crystal  symmetry  case  method  strain-induced change in total energy [meV per atom]  ⟨σ∥⟩ (tension positive) [GPa]
Bi₂SeTe₂  R3̄m  -2% biaxial strain in the (0001) plane  PBE+D3(BJ)  5.803  -1.492